Calculated properties

formula  symmetry  system  method  remark  highest optical phonon frequency at Γ [cm⁻¹]
VRh  Cmmm  -  r2SCAN meta-GGA  without LO-TO splitting  330
pyrochlore Lu2V2O7  Fd-3m  -2.4% uniaxial strain along [110]  MACE-MPA-0 (machine-learned potential)  without LO-TO splitting  682
Sc₃Se₂S  Immm  -  DFT (PBEsol)  without LO-TO splitting  372
Rb₃TaS₂Se₂  Fmm2  -  DFT (PBEsol)  without LO-TO splitting  426
Na₃TaS₂Se₂  Fmm2  -  PET-OMAD-S (machine-learned potential)  without LO-TO splitting  426
ZrWS₃Te  P3m1  -  r2SCAN+rVV10  without LO-TO splitting  369
Ti₄Ru₃Cu  Pmmm  -  DFT (PBEsol)  without LO-TO splitting  300
GeBiTe2Se  C2  +1% biaxial strain in the (001) plane  PET-OMat-S+D3(BJ) (machine-learned potential)  without LO-TO splitting  286
InZn₂  R3̄m  -  HSE06 hybrid DFT  without LO-TO splitting  173
Y3InN  Pm-3m  -  PET-OMat-S (machine-learned potential)  without LO-TO splitting  401
Sc₂InAlN₄  Pm  -  r2SCAN meta-GGA  without LO-TO splitting  677
BaLaAgS₃  Cmcm  -  DFT (PBEsol)  without LO-TO splitting  270
HfTiNbIn  P4mm  -  MACE-MPA-0 (machine-learned potential)  without LO-TO splitting  209
La₂SSeH₂  P3̄m1  -  vdW-DF3-opt2  without LO-TO splitting  1054
Sr4S3Se  Pm-3m  -  r2SCAN meta-GGA  without LO-TO splitting  204
LaPtSb  I4₁md  -  DFT (PBEsol)  without LO-TO splitting  209